DFT results

r2SCAN run on Ta4W3Ir (space group Pmmm) finished: formation energy = -0.27 eV per atom
PBEsol run on SnSi₂Ge₃ (space group C2/m, No. 12) finished: formation energy = 0.08 eV per atom
HSE06 run on Cr₂LaP₂ (space group I4/mmm, No. 139) (remark: doubtful: it includes the strain energy of another functional's geometry) finished: formation energy = -0.69 eV per atom
HSE06 run on Al₂In₃P₃Sb₂ (space group Cm, No. 8) finished: formation energy = -0.35 eV per atom
r²SCAN-L run on Y₅S₆ (space group C2/m, No. 12) (remark: doubtful: it includes the strain energy of another functional's geometry) finished: formation energy = -2.30 eV per atom
HSE06 run on HfY₂N₃ (space group I4/mmm, No. 139) (remark: doubtful: it includes the strain energy of another functional's geometry) finished: formation energy = -1.80 eV per atom
SevenNet-l3i5+D3(BJ) (machine-learned potential) run on SnLiRbBrCl₅ (space group P1, No. 1) finished: formation energy = -1.51 eV per atom
SevenNet-l3i5 (machine-learned potential) run on Ta₂Ti₃C₄ (space group C2/m, No. 12) finished: formation energy = -0.83 eV per atom
optB88-vdW run on Li₃NaS₄ (space group C222, No. 21) finished: formation energy = -1.06 eV per atom
r²SCAN+D3(BJ)-ATM run on Al₃Ca₂Se₆ (space group C2/m, No. 12) finished: formation energy = -1.28 eV per atom
r2SCAN run on K₅HBr₄ (space group I4/mmm, No. 139) finished: formation energy = -1.70 eV per atom
SevenNet-0 (machine-learned potential) run on Ba3ScAlO6 (space group Cmcm) finished: formation energy = -2.96 eV per atom
LDA run on K2MgH3F (space group Immm) (remark: doubtful: it includes the strain energy of another functional's geometry) finished: formation energy = -1.20 eV per atom
HSE06 run on Zn₃MgS₂Te₂ (space group Pm, No. 6) (remark: doubtful: it includes the strain energy of another functional's geometry) finished: formation energy = -0.80 eV per atom
PBEsol run on Pd₄Zr₃HfGe₄ (space group Pm, No. 6) finished: formation energy = -0.96 eV per atom
r2SCAN run on PdTi₃Pt₄Si₂Ge₂ (space group I4mm, No. 107) finished: formation energy = -0.70 eV per atom